Computed values

Within HSE06+D3, a sheet of gallium(II) selenide (untwisted bilayer, Se over a subsurface Se site of the other layer) is found to have an IP of 5.95 eV.
Within rev-vdW-DF2, a sheet of Ag2BrI (two layers, turned 180°, I over Ag) (remark: doubtful) is found to have an IP of 6.24 eV.
Within r2SCAN+rVV10, a sheet of SnAt2 is found to have an IP of 5.57 eV.
A sheet of ordered In$_{0.5}$Ga$_{0.5}$Se (bilayer, parallel stacking, Se over Ga) was studied in SCAN (remark: doubtful), where its IP equals 5.55 eV.
A sheet of ordered GaTe$_{0.5}$Se$_{0.5}$ (bilayer, parallel stacking, Se above a hollow site) was studied in rev-vdW-DF2 (remark: doubtful), where its IP equals 4.99 eV.
A sheet of cadmium(II) bromide (bilayer, 180° twist, Br on top of Cd) was studied in rev-vdW-DF2, where its IP equals 7.35 eV.
A sheet of silicon disulfide (bilayer, one layer rotated by 180°, S over deeper-lying S) was studied in DFT-LDA, where its IP equals 6.59 eV.
Within DFT-LDA, a sheet of Sb$_{2}$SSe$_{2}$ (two monolayers stacked with a 180° twist, selenium above selenium) is found to have an IP of 5.29 eV.